Simulation summary

- a-In-Zn-O (cation ratio In:Zn = 1:2), Zn atom (bonded to 5 O; to 6 O without the defect; 2.29 Å from the defect) at an O vacancy with one H 2.9 Å away (charge -1; as H on metal; the missing O was bonded to 4 Zn; the metals nearest to the vacant site are Zn at 1.5 Å, Zn at 1.6 Å, Zn at 1.8 Å, Zn at 2.3 Å and Zn at 3.2 Å): r²SCAN (remark: such values missed their lab check; a learned potential made the glass; it may ionize in a larger cell; metals trap two of the electrons, and in HSE06 such forms are almost never as stable as charge +1) quadrupole coupling C_Q of ⁶⁷Zn -20.2 MHz, field-gradient asymmetry η 0.73
- a-In-Zn-O (cation ratio In:Zn = 1:5), Zn atom (bonded to 4 O; 3.72 Å from the defect) at interstitial H (charge -1; as H on metal; nearest metals Zn at 1.7 Å, Zn at 1.7 Å, Zn at 2.1 Å, Zn at 2.6 Å and In at 3.1 Å): LAK on r2SCAN geometries (remark: such values missed their lab check; a learned potential made the glass; usually not the lowest form at this charge) quadrupole coupling C_Q of ⁶⁷Zn 24.5 MHz